DFT results

formula; case; functional; remark; result
Ir(cyclo-CCHCHCHCH)(CO)2 adsorbed on the Ir(211) surface; -; rev-vdW-DF2; this method missed its lab check; formation energy ΔE_f with respect to solid iridium and gaseous CH4, H2O and H2 5.45 eV
COH* on Al-terminated Al3Ti(110); -; optB88-vdW//rev-vdW-DF2; the same calculation in rev-vdW-DF2 missed its lab check; formation energy taking CH4(g), H2O(g) and H2(g) as reference states 2.05 eV
Rh(cod)Cp adsorbed on Rh(111) precovered with 1.3 (Cp) per nm²; 1.57 nm² cell, cod: 1,5-cyclooctadiene; optB88-vdW//rev-vdW-DF2; the same calculation in rev-vdW-DF2 missed its lab check on clean surfaces; "formation energy (against Rh(cod)Cp(g)) -1.21 eV; change in E_ads with respect to the pristine surface (positive = less strongly bound) 0.30 eV"
CHC adsorbed on the Ru(0001) surface precovered with 3.9 × 10^14 N atoms/cm²; 1.02 nm² cell; RPBE//rev-vdW-DF2; "the same calculation in rev-vdW-DF2 missed its lab check on clean surfaces; the layer rearranges into a higher form than its reference, and a lower one may exist; the search may have missed a lower arrangement of the layer"; "E_form using CH4 gas and H2 gas as references 3.37 eV; change in E_ads with respect to the pristine surface (positive = less strongly bound) 0.80 eV"
one F atom replacing one O atom in amorphous In-Ga-Zn oxide (In:Ga:Zn atomic ratio 5:1:6); at an O site originally bonded to Zn at 2.02 Å, In at 2.14 Å, Zn at 2.24 Å, In at 2.36 Å, Fermi level at the conduction band minimum, against ½F2 and ½O2; HSE06 (relaxed in HSE06); "a learned potential made the glass; not checked against measurements; one site in one model; the ion has left its site, so it's more like an interstitial near a neutral vacancy"; formation energy in charge state -1 -0.01 eV
interstitial H near the interface of h-BN on monolayer MoS2; 3.6 Å into the h-BN from interface 2, bonded to 1 N at charge +1, bonded to 2 B at charge -1, Fermi level at the VBM of monolayer MoS2, against H2 molecules; HISS; "one site in one model; includes a wider rearrangement of the stack; not converged with the cell's size; not checked against measurements"; defect formation energy in charge state +1 -0.75 eV
O interstitial in amorphous In-Zn-O (In:Zn = 2:1); at a site where it rests at charge 0 as a peroxide ion, with O bonded to In at 2.18 Å, In at 2.28 Å, In at 2.38 Å, In at 2.59 Å, and O bonded to In at 2.23 Å, In at 2.33 Å, In at 2.49 Å, Fermi level at the conduction band minimum, against ½O2; DD-PBE0; "a learned potential made the glass; not checked against measurements, and a related check on crystals missed; one site in one model"; "formation energy in charge state 0 1.07 eV; formation energy in charge state -2 -0.84 eV"
CHCHCHC(C)CH adsorbed on Ni-terminated δ-Ni2Si(100) (axes b < a < c); -; rev-vdW-DF2; this method missed its lab check; E_form using CH4 gas and H2 gas as references 7.75 eV
atomic Cu adsorbed on Al-terminated θ-CuAl2(001) precovered with 2.7 Al per nm²; 1.46 nm² cell; optB88-vdW//rev-vdW-DF2; the same calculation in rev-vdW-DF2 missed its lab check on clean surfaces; formation energy with solid elemental Cu as reference -0.17 eV
interstitial O in amorphous In-Ga-Zn oxide (In:Ga:Zn = 4:1:1); at a site where it rests at charge 0 as a peroxide ion, with O bonded to In at 2.22 Å, In at 2.30 Å, In at 2.30 Å, and O bonded to In at 2.16 Å, In at 2.17 Å, Fermi level at the conduction band minimum, against ½O2; DD-PBE0; "a learned potential made the glass; not checked against measurements, and a related check on crystals missed; a single hole may be bound too weakly; one site in one model; includes a lasting rearrangement of the glass"; formation energy in charge state -1 0.18 eV
TaI* on Al-terminated Al3Ta(110); -; optB88-vdW//rev-vdW-DF2; the same calculation in rev-vdW-DF2 missed its lab check; reaction energy of formation from solid tantalum, gaseous HI and gaseous H2 -0.35 eV
one N atom replacing one O atom in amorphous In-Ga-Zn oxide (In:Ga:Zn atomic ratio 3:1:1); at an O site originally bonded to Zn at 1.96 Å, Zn at 2.06 Å, In at 2.08 Å, Zn at 2.14 Å, Fermi level at the conduction band minimum, against ½N2 and ½O2; HISS; "a learned potential made the glass; not checked against measurements, and a related check on crystals missed; a single hole may be bound too weakly; one site in one model"; formation energy in charge state 0 4.32 eV
interstitial Cl in amorphous Ga-Zn oxide (Ga:Zn = 1:5); at a site where it rests at charge -1 as a chloride ion, with Cl bonded to Zn at 2.37 Å, Zn at 2.41 Å, Zn at 2.81 Å, Fermi level at the conduction band minimum, against ½Cl2; DD-PBE0; "a learned potential made the glass; not checked against measurements; one site in one model"; formation energy in charge state -1 -1.75 eV
one N atom replacing one O atom in amorphous In-Ga-Zn oxide (In:Ga:Zn atomic ratio 1:4:1); at an O site originally bonded to Ga at 1.83 Å, Ga at 1.92 Å, Ga at 2.15 Å, Fermi level at the conduction band minimum, against ½N2 and ½O2; DD-PBE0; "a learned potential made the glass; not checked against measurements, and a related check on crystals missed; one site in one model; includes a lasting rearrangement of the glass"; formation energy in charge state +1 6.03 eV
one F atom replacing one O atom in amorphous In-Ga-Zn oxide (In:Ga:Zn atomic ratio 3:2:1); at an O site originally bonded to Ga at 1.97 Å, In at 2.12 Å, In at 2.19 Å, In at 2.22 Å, Fermi level at the conduction band minimum, against ½F2 and ½O2; HISS; "a learned potential made the glass; not checked against measurements; one site in one model"; "formation energy in charge state +1 -0.76 eV; formation energy in charge state -1 1.74 eV"
Si-terminated PtSi(011) slab (axes b < a < c) carrying adsorbed SiH3SiH; -; rev-vdW-DF2; this method missed its lab check; E_form using SiH4 gas and H2 gas as references -0.71 eV